Computed values

| formula | space group | case | method | remark | result |
|---|---|---|---|---|---|
| Ni3PdSi4 | P2_1/m, #11 | - | r²SCAN | - | magnetization M 0.00 μB per atom |
| ordered ScIn0.75Al0.25 | P4/mmm, #123 | - | r²SCAN | - | intermediate principal plasma energy normalized to the largest 1; solar absorptance of a flat surface 47 %; −ε1/ε2 at 1064 nm 0.28; reflectance at 1064 nm 59 %; ΔR between polarizations at 1064 nm 6 points |
| B4GdZr | P6/mmm, #191 | - | r²SCAN | - | ΔEf -0.80 eV/atom |
| chalcopyrite As2BeGe | - | temperature: 300 | Boltzmann equation in the hybrid HSE06 | - | average κL at 300 K (HSE06, BTE) 50.65 W/mK; phonon thermal conductivity κph in the direction where it is lowest, from the Boltzmann equation with HSE06 at 300 K 49.99 W/mK; κph anisotropy ratio (max/min, 300 K, HSE06-BTE) 1.02; mean frequency-normalised phonon linewidth at 300 K from HSE06 Boltzmann transport 0.23 %; off-diagonal share of the lattice thermal conductivity at 300 K in an HSE06 BTE calculation 0.29 % |
| CrGeO5Tb | Pbam, #55 | - | r2SCAN+U | with a line 90% as strong at 533 cm⁻¹ | position of the strongest IR band 477 1/cm |
| LiP3Si2 | Cmc2_1, #36 | donors: 10, acceptors: 10, bias: 0.3 | Kwant, on bands from HSE06 with spin-orbit coupling | or more, for an indirect gap, without phonons | zero-bias specific tunnel resistance 5 log₁₀ of Ω cm² |
| Mg3O6Os | R-3, #148 | (10-11)-oriented surface | r²SCAN | - | surface energy per unit area 1.20 J m⁻² |
| calcite-type aluminium orthoborate | - | - | Boltzmann equation in the hybrid HSE06 | - | off-diagonal share of the lattice thermal conductivity at 300 K in an HSE06 BTE calculation 1.09 %; κph anisotropy ratio (max/min, 300 K, HSE06-BTE) 1.06; phonon thermal conductivity κph in the direction where it is lowest, from the Boltzmann equation with HSE06 at 300 K 40.64 W/mK; mode-averaged phonon linewidth normalized by frequency at 300 K with the HSE06 hybrid functional 0.6 %; average κL at 300 K (HSE06, BTE) 42.19 W/mK |